Calculated properties

As measured, CaSi (Cmcm) has a density of 2.32 g/cm³ (orthorhombic). r²SCAN predicts that CrB-type calcium monosilicide has a density of 2.39 g/cm³, an energy above competing phases of -63 meV/atom, a cohesive energy of 3.99 eV/atom and a states at Fermi level of 0.37 per eV per atom.

r²SCAN+rVV10 gives the (010) surface of C2N2Se [Cmce] a surface energy of 0.1 J/m².

r²SCAN+U predicts that Ca8 Cr7 F40 Y1 [P-1] has a volume of 14 Å³ per atom.

r²SCAN gives a neutral vacant N site in ordered Hf0.8Zr0.2N [R-3m] a change of the net moment by a vacancy of 0.00 μB.